Simulation summary

Formula	System	Method	Remark	Average H–Ga bond length over 2 bonds to the defect H [angstrom]
3C-gallium phosphide	defect pair of a H interstitial and a P monovacancy, charge 0, C2v symmetry	PBEsol at r2SCAN's lattice	the cell may be too small; may depend on the cell's size and k-points	1.843